We ran HSE06 on a magnesium-for-titanium substitution in rutile TiO2 [P42/mnm] (charge -1, spin 1/2, about Cs symmetry, nucleus: Ti with 6 O at 1.91 to 2.02 Å, 4.54 Å from the atom with the most spin, mean of 2 alike) (remark: this charge is never the stable one) and found that its isotropic part of the ⁴⁷Ti hyperfine tensor is -0.30 MHz, its A_dip(⁴⁷Ti) (A∥ = A_iso + 2A_dip) is -0.17 MHz, its CQ(⁴⁷Ti) is -19.0 MHz, its nuclear quadrupole coupling asymmetry η is 0.39 and its Voronoi spin population of the atom is 0.000 electrons.